First-principles data

tetragonal zirconium trialuminide (I4/mmm, no. 139), Zr lattice sites left vacant at random, D0_23 structure, 2.9 defects per 100 lattice sites, i.e. 12% of the Zr sublattice | PBEsol | typical Zr–Zr NN distance: 3.96 Å | typical shortest Zr–Al distance for each Zr atom: 2.81 Å | typical Al–Al NN distance: 2.81 Å